- the reactant complex of the gas-phase abstraction Al(CH3)2Cl + CH3 → Al(CH2)(CH3)Cl + CH4, doublet: ωB97X-D3(BJ) entropy difference ΔS vs. free reactants (298 K, 1 bar) -124.5 J/(mol K), r(Al–C) for the extra bond linking the two reactants 2.44 Å, Mayer bond order of the additional Al–C bond between the two reactants 0.39, net Hirshfeld charge on the first reactant moiety -0.17 e, sum of atomic spin populations over the first reactant 0.20
- alpha-quartz SiO2 (P3221), C on O's site next to interstitial H, charge +1, atom: C with 1 H at 1.09 Å and 2 Si at 1.87 Å, part of the defect: DFT-r2SCAN ground-state Bader charge of C -1.07 e
- silicon (Si) (Fd-3m), intrinsic-type stacking fault on the (111) plane, in-plane biaxial strain of −2% (negative = compressive): HSE06 on r2SCAN geometries (remark: not checked against measurements) planar fault energy 29.3 mJ/m²
- a-Al2O3 (7.2 OH/nm²), reaction O-H* + WF6 → O-WF5* + HF, 1.11 nm² supercell, gas pressure 10 Pa: transition-state theory on HSE06-D3(BJ)//r2SCAN+rVV10 (remark: not checked against measurements; one patch of a glass that a learned potential made; other bonds change too; the slab has a lower form) Arrhenius activation energy for product desorption into the gas phase at 250 °C 0.62 eV, log10[k_des(product) (s⁻¹)] at 250 °C 9.9
- 2H-tungsten disulfide, S-site C: G0W0@r2SCAN + r2SCAN+rVV10 relaxation energies (remark: not converged with the cell's size; not checked against measurements) (0/1-) defect level above the top of the valence band 0.69 eV
- amorphous form of InGaZnO4, Ga atom (bonded to 5 O; 3.84 Å from the defect) at an O vacancy holding one H (charge +1; as H on metal; the missing O was bonded to 3 In and 1 Zn; nearest metals Zn at 1.8 Å, In at 2.1 Å, In at 2.4 Å, In at 2.5 Å and Ga at 3.6 Å): DFT-r2SCAN (remark: not checked against measurements; a learned potential made the glass; without the cell's charged background, about 0.2 eV higher per unit of positive charge; with the core hole its sign may differ) Ga 1s binding energy shift in the initial-state approximation, relative to the Ga mean in the pristine film 0.27 eV, initial-state Ga 1s core-level binding energy shift relative to the same atom in the defect-free structure 0.24 eV
- Ru(0001), with a quarter layer of O in hcp hollows (2×2), Ru atom (bonded to 8 C) of intact adsorbed RuCpEt(CO)2, coverage 0.99 per nm²: r2SCAN ΔSCF on r2SCAN+rVV10 geometries (remark: not checked against measurements; at best metastable, as a reacted form is lower; less sure for a transition metal in a compound) core-level Ru 3d5/2 binding-energy shift (relative to Ru bonded to 8 C in gaseous RuCpEt(CO)2, after adding the adsorbate-free surface's work function) -1.37 eV, initial-state part of the Ru 3d5/2 shift (relative to Ru bonded to 8 C in gaseous RuCpEt(CO)2, after adding the adsorbate-free surface's work function) 1.54 eV, final-state (screening) part of the Ru 3d5/2 shift (relative to Ru bonded to 8 C in gaseous RuCpEt(CO)2, after adding the adsorbate-free surface's work function) -2.91 eV
- w-AlN:Gd with Gd at 4.17% of cation sites, σ = 0, monodomain, single SQS configuration, Al46Gd2N48: DFT-r2SCAN (remark: not checked against measurements) piezoelectric coefficient e33 1.50 C m⁻², piezoelectric coefficient e31 -0.58 C m⁻², piezoelectric coefficient e15 -0.34 C m⁻², piezoelectric stress constant e31,f of a clamped thin film -1.04 C m⁻²
- Ga dangling bond (backed by three N) with added Cl near the interface of SiO2 on the polar faces of GaN, SiO2/GaN interface 1, gallium-polar (0001) orientation of the GaN, 0.7 Å into the GaN: DFT-r2SCAN (remark: one site in one model; one charge is only metastable; a lower structure may be missing; the passivant also bonds to other atoms; the same calculation in HSE06 missed its lab check) E(+1/0) − EV, with EV of GaN -0.31 eV
- the reaction AlH(Cp)* → AlH* + (Cp)* on Al-terminated θ-CuAl2(001): harmonic transition-state theory on rev-vdW-DF2 (remark: this method missed its lab check on barriers) log10 k_fwd (s⁻¹) at 200 °C 9.7, log10 k_fwd (s⁻¹) at 300 °C 10.1, log10 k_fwd (s⁻¹) at 400 °C 10.5, log10 kb (s⁻¹ per site, unit coverages) at 300 °C 8.6
- amorphous mixed oxide of indium, gallium and zinc in the atomic proportions 1:4:1, 13 O atoms (those within 4 Å of the defect) at an O vacancy (charge 0; the missing O was bonded to 3 Ga; nearest metals Ga at 1.6 Å, Ga at 1.7 Å, Ga at 2.4 Å, Ga at 2.8 Å and Ga at 3.2 Å): DFT-r2SCAN (remark: not checked against measurements; a learned potential made the glass) average initial-state O 1s core-level binding energy shift relative to the same atoms in the defect-free structure 0.01 eV
- amorphous mixed oxide of indium, gallium and zinc in the atomic proportions 3:2:1, O atom (bonded to 1 In, 2 Ga and 1 Zn; 2.13 Å from the defect) at interstitial H (charge -1; as H on metal; nearest metals In at 1.7 Å, In at 2.0 Å, Ga at 2.6 Å, Ga at 2.7 Å and Ga at 3.5 Å): DFT-r2SCAN (remark: such values missed their lab check; a learned potential made the glass; usually not the lowest form at this charge) oxygen-17 quadrupolar coupling C_Q -3.47 MHz, asymmetry parameter η of the electric field gradient tensor 0.82
- isolated neutral N–V atom pair, pair potential normalized to the Coulomb repulsion of the bare nuclei, lowest electronic state obtained: scalar-relativistic r2SCAN (remark: not checked against measurements) φ(r = 0.35 Å) 0.148, φ(r = 0.4 Å) 0.122, φ(r = 0.45 Å) 0.102, φ(r = 0.5 Å) 0.0834, φ(r = 0.6 Å) 0.0538
- gaseous TMDSO, name: 1,1,3,3-tetramethyldisiloxane: binary-encounter-Bethe (BEB) theory on Hartree-Fock orbitals with an ωB97M-V threshold (remark: not checked against measurements) electron energy at the peak of the ionisation cross section 74 eV
- CuO (P42/mmc): r2SCAN+rVV10//rev-vdW-DF2 (remark: not checked against measurements; open d shells are described poorly without a U) harmonic-phonon reaction enthalpy for formation from solid Cu and O2 gas (298 K, 1 bar) -0.794 eV/atom
- rearranged form of bare monoclinic HfO2(001), recoil ejection of O from the surface, oxygen at the very top of the slab, attached through 2 O–Hf bonds, recoiling perpendicularly outward, 0 K, 1.06 nm² cell: r2SCAN+rVV10 on r2SCAN geometries (remark: not checked against measurements) E_removal (neutral O to infinite separation, unrelaxed) 9.76 eV
- gaseous Ir(Me-amd), name: (N,N'-dimethylacetamidinato)iridium: binary-encounter-Bethe (BEB) theory on Hartree-Fock orbitals with an ωB97M-V threshold (remark: not checked against measurements; Hartree-Fock's electronic state may differ from DFT's) electron-impact total ionization cross section (TICS) at 8 eV 0.806 Å², electron-impact total ionization cross section (TICS) at 10 eV 2.15 Å², electron-impact total ionization cross section (TICS) at 12 eV 3.71 Å², electron-impact total ionization cross section (TICS) at 15 eV 6.10 Å², electron-impact total ionization cross section (TICS) at 20 eV 10.5 Å², electron-impact total ionization cross section (TICS) at 30 eV 16.9 Å²
- clean wurtzite ZnO(10-10) surface, etch step CHF3(g) → CHF2 (on 1 O) + F (on 2 Zn) (CHF3 breaking its C-F bond), cell area 1.34 nm²: HSE06-D3(BJ)//r2SCAN+rVV10 (remark: not checked against measurements; a lower path may exist) barrier height ΔE‡ above the adsorbed pre-reaction complex 2.40 eV, TS energy relative to isolated reactants 1.93 eV, back-reaction barrier 2.87 eV, overall activation energy (maximum energy increase from any state to any subsequent state) 2.40 eV
- β-Si3N4(0001) with 6.0 NH2 and 6.0 NH per nm² and atomic N adsorbed, surface concentration 0.67E14 cm-2: ωB97M-V//r2SCAN+rVV10 (remark: not checked against measurements; at best metastable, as a reacted form is lower in r2SCAN+rVV10; a bond of the surface opens) adsorbate binding energy Eb (more negative = stronger binding) -1.29 eV, E_ads (vs. ½ N2) 3.72 eV
- first intermediate in the aqueous cleavage of the B-N bond of B(OH)2-NHSiH3 (a cluster model of SiBN) by water, 3 further explicit waters, in pure water, associative path; at this point: adduct: ωB97M-V/SMD//B3LYP-D4 Wiberg bond order (WBO) of the boron–nitrogen bond to the leaving group 0.84, IAO net charge q(B) of the central atom 0.85 e, IAO charge on the leaving N -1.04 e
- gaseous Si(NEtMe)(OMe)2, name: (ethylmethylamido)dimethoxosilicon: ωB97M-V//ωB97X-D3(BJ) root-mean-square (RMS) radius of the orbital from which the electron is removed in vertical ionization 1.8 Å
- SiF2CH3(ads) on Mo(110): rev-vdW-DF2 (remark: this method missed its lab check) ΔE_form (ref. CH4(g), SiH4(g), HF(g), H2(g)) -3.58 eV
- bare TiN(100), ordered monolayer of the carboxylic acid C5H10O2 (R-COOH → RCOO* + ½ H2, R = butyl): r2SCAN+rVV10 on rev-vdW-DF2 geometries (remark: this kind of calculation missed its lab check) most stable coverage by energy per molecule (among 3.2, 3.74 and 4.48) 3.20 molecules/nm²
- bare RuAl(110), surface Ru atom (bonded to 6 Al and 4 Ru, and to O of the adsorbate; 0.1 Å above the adsorbate-free surface's top heavy atom) beside intact adsorbed WOCl4, coverage 1.00 per nm²: r2SCAN ΔSCF on r2SCAN+rVV10 geometries (remark: its lab check passed, but had no case like this; its calibration, in a metal, may not carry over; at best metastable, as a reacted form is lower) Ru 3d5/2 core-level binding energy relative to EF (calibrated against one experimental peak) 278.70 eV